Computed values

r²SCAN+rVV10 gives the removal of one surface atom as SiF3(g) on Si(100)-(2×1), with one H on each dimer atom, after adsorbing 2.5 HF per nm² (1.18 nm² cell) (remark: not checked against measurements; a rebuilt layer, which a real surface needn't reach; an upper bound) a minimum removal energy over the sites sampled, any ligands coming from the surface of 3.27 eV.

DFT-r2SCAN predicts that interstitial O near the interface of Hf0.5Zr0.5O2/SiO2 on Si(001) (0.3 Å into the amorphous Hf0.5Zr0.5O2 from interface 2, the first interface of SiO2 with Hf0.5Zr0.5O2, bonded to 1 Hf + 1 O + 1 Zr at charge 0, bonded to 1 Si + 1 Zr at charge -2, Fermi level at the VBM of Si, against O2 molecules) (remark: one site in one model; not checked against measurements) has an E^f (q = 0) of 1.09 eV.

DFT-HSE06 gives a missing O atom with added N near the SiO2/Si(001) interface (model 3) (5.6 Å into the amorphous SiO2 from interface 1) (remark: one site in one model; not checked against measurements) a passivation energy relative to N2 molecules (negative if exothermic) with the Fermi level at Si midgap of -1.38 eV and a ΔE_pass (from NH3, 3/2 H2 released, E_F at Si midgap, negative if exothermic) of -0.27 eV.

DFT-HSE06 gives the Cd(Ga)-Sc(Ga) complex in hexagonal GaN (charge 0, spin 1/2, about Cs symmetry, nucleus: N with 3 Ga at 1.95 Å and 1 Cd at 2.28 Å, with the most spin) a ¹⁴N Fermi contact hyperfine constant of 21.8 MHz, a ¹⁴N anisotropic hyperfine constant b (A∥ = a + 2b) of 28.1 MHz, a ¹⁴N nuclear quadrupole coupling constant of 3.89 MHz, a η of 0.01, a Voronoi atomic spin population ρ of 0.583 electrons and a s-orbital spin population in the atom's PAW sphere of 0.015 electrons.